Calculated properties

| Crystal | Symmetry | System | Theory | Remark | Result |
|---|---|---|---|---|---|
| CdO6Rb2Se2 | R-3m, No. 166 | antimony substitutional on selenium (SbSe), on 1 of 6 sublattice sites | N12 | - | total spin moment per cell 1.002 μ_B; maximum atom-resolved spin moment 0.186 μ_B |
| ordered In0.25Ga0.75Se | Pmm2, No. 25 | neutral gallium-on-indium antisite defect (GaIn), vs. pure elements, 32 atoms/cell | PET-OMAD-S (machine-learned potential) | doubtful: it includes the strain energy of another functional's geometry | formation energy E_f -0.09 eV |
| BiO5PPb | P-1, No. 2 | - | DFT (r2SCAN) | - | electron band mass 0.69 m₀ |
| MoTa3W2 | Cmmm, No. 65 | neutral tantalum-on-tungsten antisite defect (TaW) (site 2 of 3), vs. pure elements, 36 atoms/cell | PET-OMat-S (machine-learned potential) | - | formation energy E_f 0.28 eV |
| Y2NiAl8 | P4/mmm | neutral Al interstitial, 33-atom cell | DFT (r2SCAN) | - | largest atomic shift in the host crystal 1.258 angstrom |
| ClRhTe | - | neutral chlorine-on-tellurium antisite defect (ClTe) in a sheet, supercell of 36 atoms | DFT (r2SCAN) | - | total spin moment per cell 1 μ_B; maximum atom-resolved spin moment 0.398 μ_B |
| GeHfTa | I4/mmm, No. 139 | - | MACE-MPA-0 (machine-learned potential) | - | E_form -0.55 eV atom⁻¹ |
| AlMoTiW | F-43m, No. 216 | neutral tungsten vacancy defect (VW), vs. pure elements, 32 atoms/cell | PET-OMat-S (machine-learned potential) | - | formation energy E_f 1.78 eV |
| Hg2S3SeZn2 | Cm, No. 8 | bismuth substitutional on selenium (BiSe), on 1 of 4 sublattice sites | hybrid DFT (HSE06) | - | computed highest occupied to lowest unoccupied eigenvalue gap 0.000 eV |
| InSnZn | F-43m, No. 216 | - | DFT (PBEsol) | - | lowest optical phonon frequency at Γ (imaginary shown as negative) 98.21 cm^-1 |
| Co3Cu5Ru2 | P-6m2, No. 187 | - | PET-OMat-S (machine-learned potential) | - | bulk elastic modulus 164 GPa |
| Ni4Pt5 | - | thin (001)-oriented layer, ~8 Å thick ({210} of the parent cubic lattice) | DFT (r2SCAN) | doubtful | vacuum work function 4.82 eV |
| Ba2CI2N2 | C2/m, No. 12 | neutral carbon-on-iodine antisite defect (CI), supercell of 28 atoms | DFT (PBEsol) | - | total spin moment per cell 3 μ_B; maximum atom-resolved spin moment 2.302 μ_B |
| KNa2O4V | I-42m, No. 121 | barium substitutional on sodium (Ba_Na), on 1 of 8 sublattice sites | r2SCAN+D3(BJ)-ATM | - | computed widest band gap in the vicinity of the Fermi level 4.031 eV; computed highest occupied to lowest unoccupied eigenvalue gap 0.000 eV |
| Zr2AuC | Cmcm | (100) surface, 4.9 Å film | DFT (r2SCAN) | - | average nearest-neighbor distance 2.369 angstrom; distance between the top and bottom atomic planes of the slab 3.368 angstrom; separation of the closest pair of atoms 2.151 angstrom |
| AuLaPtSi2 | P4/nmm, No. 129 | - | DFT (PBEsol) | - | bulk elastic modulus 143 GPa |
| GaN8Sc6Y | Pmm2, No. 25 | neutral interstitial nitrogen (N_i), supercell of 32 atoms | DFT (r2SCAN) | - | largest atomic shift in the host crystal 0.447 angstrom |
| YFePdSi2 | I-4m2 | - | hybrid DFT (HSE06) | - | electronic DOS in a window of about ±0.2 eV centered on the Fermi energy 0.254 states/eV per atom |
| Mg3Gd2Ni2 | Cmmm | (110) surface, 7.6 Å film | hybrid DFT (HSE06) | doubtful: it includes the strain energy of another functional's geometry | surface formation energy 1.05 J m⁻² |
| Ir2LaMg4 | P42/mnm, No. 136 | - | PET-OMat-S (machine-learned potential) | - | elastic constant C44 39.01 GPa; polycrystalline Poisson's ratio ν (Hill average) 0.328; isotropic aggregate V_P 3.973 km s⁻¹; aggregate shear-wave velocity V_S 2.012 km s⁻¹; elastic Debye temperature θ_D 244.6 K |
| B2Co3Zr | R-3m, No. 166 | - | OFR2 | - | electronic DOS in a window of about ±0.4 eV centered on the Fermi energy 0.547 states/eV per atom |
| Au4Pd2Sr | I4/mmm, No. 139 | neutral palladium vacancy defect (VPd), supercell of 28 atoms | vdW-DF3-opt1 | - | electronic DOS in a window of about ±0.4 eV centered on the Fermi energy 0.350 states/eV per atom |
| Gd3MgO | R-3m, No. 166 | cadmium substitutional on magnesium (CdMg), on 1 of 6 sublattice sites | DFT (PBEsol) | - | length of lattice vector a 6.792 angstrom; c 8.350 angstrom; ⟨d⟩ from the doped site to its 12 NNs 3.390 angstrom; volumetric strain based on volume per atom -0.456 % |
| Ir2Si2Sr | I4/mmm, No. 139 | (100)-oriented surface, 12.3 Å thick | DFT (PBEsol) | - | surface formation energy 1.84 J m⁻² |